| crystal | symmetry | system | method | remark | result |
|---|---|---|---|---|---|
| SrFeO₂ | P4/mmm, No. 123 | ferromagnetically ordered | PBE | doubtful | formation enthalpy -1.94 eV atom⁻¹ |
| PbCdSb₄O₁₂ | P-31m, No. 162 | - | PBEsol | - | electron effective mass 0.32 m_e |
| Ag₄VMn₃O₈ | P2/m, No. 10 | - | PBE+U | - | formation enthalpy -1.52 eV atom⁻¹ |
| Mn₂GaAlIn₂ | P4mm, No. 99 | - | PBEsol | not the ground state | formation enthalpy 0.01 eV atom⁻¹ |
| CdHgS₂ | P3m1, No. 156 | - | optB88-vdW | - | Hill shear modulus 12.92 GPa; isotropic Young's modulus in the Voigt–Reuss–Hill (VRH) scheme 35.94 GPa; elastic stiffness coefficient c11 73.18 GPa; elastic stiffness coefficient c12 48.75 GPa; elastic stiffness coefficient c13 41.22 GPa |
| WMoSTe3 | P3m1 | - | rev-vdW-DF2 | doubtful: the gap is so narrow that the bands may be crossed or inverted | calculated direct gap Eg,dir 0.248 eV |
| Ga₂SeS | - | two-dimensional structure | HSE06 | doubtful | EA 3.30 eV |
| SrEuRu₄Al₆ | P6/mmm, No. 191 | - | PBEsol | - | formation enthalpy -0.41 eV atom⁻¹ |